We ran DFT (r2SCAN) on Rb₃AlH₆ [Fm-3m] and found that its wavenumber of the lowest-lying optical phonon at the Brillouin zone centre (negative if imaginary) is -97.80 cm^-1, its mean electronic dielectric constant ε_∞ is 2.957, its directionally averaged long-wavelength refractive index is 1.720 and its optical birefringence (extraordinary minus ordinary) is 0.000.